DFT results

AlH(Me-amd)* decomposition to AlH* and Me-amd* on Cu(111), Me-amd: N,N'-dimethylacetamidinate by rev-vdW-DF2 (remark: this method puts whole depositions too far uphill) => reaction energy relative to isolated adsorbed species, without coadsorbate interactions 1.15 eV
amorphous hydrogenated silicon nitride (SiN:H) with 20 atomic percent hydrogen (simulation cell Si44N62H26), reaction Si-H + HBr → Si-Br + H2 of one molecule with one Si-H bond, at one 1.48 Å Si–H bond selected for a low product energy, attacked Si coordinated by 1 H and 3 N, leaving H by 1 Si by r2SCAN on r2SCAN+rVV10 geometries (remark: the same calculation in r2SCAN+rVV10 missed its lab check on reaction energies; the glass is a bond-switching model) => reaction energy ΔE (from the isolated molecule and bare glass, byproduct released as gas, negative if favorable) -0.95 eV
CH3C(O)CHC(CH2)O* dissociation to CH2C(O)CHC(CH2)O* + H* at the (321) surface of molybdenum by r2SCAN+rVV10//rev-vdW-DF2 (remark: not checked against measurements) => reaction energy relative to isolated adsorbed species, without coadsorbate interactions -0.45 eV
otherwise bare GaAs(110), reaction H* + H* → H2(g) (recombinative desorption) at two bonded surface atoms (Ga-H and As-H), lateral cell area of 1.35 nm² by RPBE//r2SCAN+rVV10 (remark: not checked against measurements) => E_rxn to fully separated products -0.18 eV, reaction energy with products still adsorbed -0.10 eV, product desorption energy -0.08 eV
α-cristobalite SiO2(101) with 4.9 F per nm², etch step (*O)3SiF + CF3(g) → (*O)2SiF• + *OCF3 (CF3• breaking the Si-O back bond, from the O side), 1.63 nm² cell by RPBE//r2SCAN+rVV10 (remark: not checked against measurements; other bonds change too) => ΔE from the separated reactants to the product 1.61 eV
Ru(0001) with its terrace covered by 6.0 Cl per nm², etch step *RuOCl + *Cl → RuOCl2(g) (the Ru is an adatom, and takes Cl from the terrace), A = 1.01 nm² per surface cell by r2SCAN+rVV10 (remark: not checked against measurements; the open-shell product is less sure) => energy of reaction with the products at infinite separation 4.29 eV, E_des of the gaseous product 4.29 eV
amorphous MoO3, OH coverage 4.1 nm⁻² (native MoOx model), reaction RuO4 → RuO4 (which only trades O with the surface, and is left with no bond to it), slab cell with a surface area of 1.46 nm² by r2SCAN+rVV10 (remark: not checked against measurements; a product has no bond to the surface, and might desorb; one patch of a glass that a learned potential made) => ΔE, separated reactants → adsorbed products -0.59 eV
reaction Co(EtCp)* → Co(cyclo[C(CHCH3)CHCHCHCH])* + H* on Al/Co-terminated CoAl(110) by rev-vdW-DF2 (remark: this method puts whole depositions too far uphill; the program warned about an electronic state) => reaction energy relative to isolated adsorbed species, without coadsorbate interactions -0.25 eV
non-crystalline Si3N4 with 4.3 surface NH2 and 4.3 surface NH per square nanometer, reaction N-H* + HfCpCl3 → N-Hf(C5H5)Cl2* + HCl (HfCpCl3 = trichloro(cyclopentadienyl)hafnium), slab cell with a surface area of 1.16 nm² by HSE06-D3(BJ)//r2SCAN+rVV10 (remark: not checked against measurements; its edge-sharing tetrahedra may be unusually reactive; one patch of a glass that a learned potential made; the slab has a lower form) => net reaction energy with reactants and products at infinite separation -0.48 eV
a-Si:H (10% H, H12Si108 cell), reaction Si-H + H2 → Si-H + H2 of one molecule with one Si-H bond, at one 1.5 Å bond picked for a low transition state, with the attacked Si bonded to 1 H and 3 Si, and the leaving H to 1 Si by r2SCAN on r2SCAN+rVV10 geometries (remark: the same calculation in r2SCAN+rVV10 missed its lab check on reaction energies; a learned potential made the glass; some cells of the glass have a lower form; an exchange, so it measures only a rearrangement of the glass) => reaction energy ΔE (from the isolated molecule and bare glass, byproduct released as gas, negative if favorable) 0.00 eV
dissociation of adsorbed MoOCl into MoCl* and O* on Si-terminated t-MoSi2(112) (tetragonal) by rev-vdW-DF2 (remark: this method puts whole depositions too far uphill) => reaction energy relative to isolated adsorbed species, without coadsorbate interactions -0.06 eV
bare tungsten(110), reaction HfCp2Me2 → Hf(C5H5)2Me* + Me* (HfCp2Me2 = bis(cyclopentadienyl)dimethylhafnium) at a full inhibitor layer of aniline (bound by aniline → C6H6N* + ½ H2; 2.0 per nm²), less one molecule per cell,, slab cell with a surface area of 1.48 nm² by r2SCAN+rVV10 (remark: not checked against measurements) => ΔE, separated reactants → adsorbed products -1.30 eV